Computed values

Task: estimate the DFT (r2SCAN) result for Sc2SeSn (space group Pmmn).
Answer: interband ε2 (3 eV) 11 and interband ε2 (5 eV) 7.8

Q: What does DFT (r2SCAN) give for Pt3Rh2 (space group I4/mmm)?
A: The interband ε2 (3 eV) is 13 and the interband ε2 (5 eV) is 4.4.

Task: estimate the DFT (r2SCAN) result for AgSc2Zn6 (space group P6/mmm).
Answer: interband ε2 (0.5 eV) 47, interband ε2 (0.75 eV) 84, interband ε2 (1 eV) 46, interband ε2 (1.25 eV) 25, interband ε2 (1.5 eV) 21 and interband ε2 (2 eV) 16

Q: What does DFT (r2SCAN) give for Ba2Pd6SbTe (space group C2/m)?
A: The interband ε2 (0.5 eV) is 24, the interband ε2 (0.75 eV) is 17, the interband ε2 (1 eV) is 16, the interband ε2 (1.25 eV) is 14, the interband ε2 (1.5 eV) is 18 and the interband ε2 (2 eV) is 16.

Task: estimate the DFT (r2SCAN) result for CoMnPt2 (space group P4/mmm).
Answer: interband ε2 (3 eV) 17 and interband ε2 (5 eV) 6.4

Task: estimate the DFT (r2SCAN) result for Rh2YZn4 (space group P42/mnm).
Answer: interband ε2 (0.5 eV) 48, interband ε2 (0.75 eV) 47, interband ε2 (1 eV) 43, interband ε2 (1.25 eV) 30, interband ε2 (1.5 eV) 24 and interband ε2 (2 eV) 21

Q: What does DFT (r2SCAN) give for BaB6 (space group Pm-3m)?
A: The interband ε2 (0.5 eV) is 0.00, the interband ε2 (0.75 eV) is 0.01, the interband ε2 (1 eV) is 0.03, the interband ε2 (1.25 eV) is 0.05, the interband ε2 (1.5 eV) is 0.10 and the interband ε2 (2 eV) is 3.2.

Q: What does DFT (r2SCAN) give for CoNi2Te2 (space group Ibam)?
A: The interband ε2 (0.5 eV) is 60, the interband ε2 (0.75 eV) is 51, the interband ε2 (1 eV) is 42, the interband ε2 (1.25 eV) is 31, the interband ε2 (1.5 eV) is 28 and the interband ε2 (2 eV) is 20.

Q: What does DFT (r2SCAN) give for InLa2Pd3Si4 (space group P-4m2)?
A: The interband ε2 (0.5 eV) is 46, the interband ε2 (0.75 eV) is 24, the interband ε2 (1 eV) is 18, the interband ε2 (1.25 eV) is 18, the interband ε2 (1.5 eV) is 18 and the interband ε2 (2 eV) is 16.

Q: What does DFT (r2SCAN) give for AlLaPt2Sc (space group I-4m2)?
A: The interband ε2 (0.5 eV) is 55, the interband ε2 (0.75 eV) is 43, the interband ε2 (1 eV) is 47, the interband ε2 (1.25 eV) is 27, the interband ε2 (1.5 eV) is 20 and the interband ε2 (2 eV) is 14.

Task: estimate the DFT (r2SCAN) result for GaY2Zn7 (space group P-4m2).
Answer: interband ε2 (0.5 eV) 50, interband ε2 (0.75 eV) 43, interband ε2 (1 eV) 22, interband ε2 (1.25 eV) 21, interband ε2 (1.5 eV) 15 and interband ε2 (2 eV) 11

Q: What does DFT (r2SCAN) give for Ca3La2Ru2 (space group C2/m)?
A: The interband ε2 (0.5 eV) is 42, the interband ε2 (0.75 eV) is 27, the interband ε2 (1 eV) is 27, the interband ε2 (1.25 eV) is 21, the interband ε2 (1.5 eV) is 26 and the interband ε2 (2 eV) is 16.

Task: estimate the r2SCAN+rVV10 result for GeLa4S3 (space group R-3m).
Answer: interband ε2 (0.5 eV) 30, interband ε2 (0.75 eV) 33, interband ε2 (1 eV) 13, interband ε2 (1.25 eV) 8.7, interband ε2 (1.5 eV) 5.3 and interband ε2 (2 eV) 5.2

Task: estimate the DFT (r2SCAN) result for δ′-NbN (space group P63/mmc).
Answer: interband ε2 (3 eV) 23 and interband ε2 (5 eV) 8.3

Q: What does DFT (r2SCAN) give for Mo2Pt3Rh3 (space group P-6m2)?
A: The interband ε2 (3 eV) is 30 and the interband ε2 (5 eV) is 8.1.

Task: estimate the DFT (r2SCAN) result for Ag5MgSc4 (space group P4/mmm).
Answer: interband ε2 (3 eV) 8.4 and interband ε2 (5 eV) 5.4

Q: What does DFT (r2SCAN) give for Ca2Ga4MgZn3 (space group P-4m2)?
A: The interband ε2 (3 eV) is 13 and the interband ε2 (5 eV) is 5.0.

Task: estimate the DFT (r2SCAN) result for S2ScY (space group R-3m).
Answer: interband ε2 (0.5 eV) 16, interband ε2 (0.75 eV) 4.8, interband ε2 (1 eV) 2.7, interband ε2 (1.25 eV) 2.0, interband ε2 (1.5 eV) 1.8 and interband ε2 (2 eV) 1.5

Task: estimate the DFT (r2SCAN) result for Ca2IrLa2 (space group P4/mmm).
Answer: interband ε2 (0.5 eV) 42, interband ε2 (0.75 eV) 32, interband ε2 (1 eV) 30, interband ε2 (1.25 eV) 26, interband ε2 (1.5 eV) 19 and interband ε2 (2 eV) 16

Task: estimate the DFT (r2SCAN) result for Zr5Pt3 (space group P63/mcm).
Answer: interband ε2 (3 eV) 12 and interband ε2 (5 eV) 9.5

Q: What does DFT (r2SCAN) give for Au4La3Si4 (space group Immm)?
A: The interband ε2 (3 eV) is 16 and the interband ε2 (5 eV) is 7.9.

Q: What does r2SCAN+rVV10 give for rocksalt NdTe?
A: The interband ε2 (3 eV) is 2.6 and the interband ε2 (5 eV) is 9.3.

Task: estimate the DFT (r2SCAN) result for Ge3RhY3 (space group C2/m).
Answer: interband ε2 (3 eV) 13 and interband ε2 (5 eV) 9.5

Task: estimate the DFT (r2SCAN) result for BaMgPt2Sc (space group I-4m2).
Answer: interband ε2 (0.5 eV) 37, interband ε2 (0.75 eV) 39, interband ε2 (1 eV) 37, interband ε2 (1.25 eV) 23, interband ε2 (1.5 eV) 20 and interband ε2 (2 eV) 12

Task: estimate the DFT (r2SCAN) result for Hf2Pt3Zn2 (space group C2/m).
Answer: interband ε2 (3 eV) 9.7 and interband ε2 (5 eV) 13

Task: estimate the DFT (r2SCAN) result for Co2CrMn (space group P4/mmm).
Answer: interband ε2 (3 eV) 27 and interband ε2 (5 eV) 5.6

Task: estimate the DFT (r2SCAN) result for Ba5CaMg6 (space group Immm).
Answer: interband ε2 (3 eV) 6.6 and interband ε2 (5 eV) 2.1

Task: estimate the DFT (r2SCAN) result for Hf2PtV3 (space group R-3m).
Answer: interband ε2 (3 eV) 15 and interband ε2 (5 eV) 8.6

Task: estimate the DFT (r2SCAN) result for Mn3MoTi2 (space group P4/mmm).
Answer: interband ε2 (3 eV) 30 and interband ε2 (5 eV) 13

Task: estimate the DFT (r2SCAN) result for Ba4NZn4 (space group I4/mmm).
Answer: interband ε2 (0.5 eV) 17, interband ε2 (0.75 eV) 23, interband ε2 (1 eV) 13, interband ε2 (1.25 eV) 10, interband ε2 (1.5 eV) 7.6 and interband ε2 (2 eV) 5.3

Q: What does DFT (r2SCAN) give for Sc4Ni2In5 (space group P2/m)?
A: The interband ε2 (0.5 eV) is 79, the interband ε2 (0.75 eV) is 41, the interband ε2 (1 eV) is 31, the interband ε2 (1.25 eV) is 27, the interband ε2 (1.5 eV) is 23 and the interband ε2 (2 eV) is 16.

Task: estimate the DFT (r2SCAN) result for full-Heusler Ni2SnZr.
Answer: interband ε2 (0.5 eV) 19, interband ε2 (0.75 eV) 24, interband ε2 (1 eV) 23, interband ε2 (1.25 eV) 17, interband ε2 (1.5 eV) 14 and interband ε2 (2 eV) 14